Simulation summary

| Crystal | Symmetry | observed | Functional | Bulk elastic modulus [GPa] |
|---|---|---|---|---|
| fcc copper | - | bulk modulus 138 GPa (293 K) | DFT (PBEsol) | 164 |
| hexagonal MnFe2Co | P-6m2 | - | PET-OMat-S (machine-learned potential) | 197 |